Computed values

spinel Rh2CuSe4, (110)-oriented surface | r2SCAN+rVV10 | surface formation energy: 1.0 J m⁻²
monoclinic LiKP2O6 [C2/c] | DFT (r2SCAN) | incompressibility: 37 GPa
orthorhombic Zr5Mg3 [Amm2] | DFT (r2SCAN) (remark: the magnetic order is undecided) | net magnetization: 0.1 μB per atom
monoclinic CdAg2SiSeS3 [Cm], (001)-oriented surface | DFT (r2SCAN) (remark: may be polar) | surface formation energy: 1.0 J m⁻²